Calculated properties

a free-standing (110) film of 6 cation layers cut from rutile (P42/mnm) GeO2, 2×1 cell, bare, doped with 2 Sc for Ge and 1 O vacancy per 36 Å² cell, dopants in the second cation layer / one-shot HSE06 on r²SCAN+rVV10 orbitals and geometries (remark: not checked against measurements) / solution energy (taking up bixbyite Sc2O3 and giving off rutile GeO2): 1.119 eV per Sc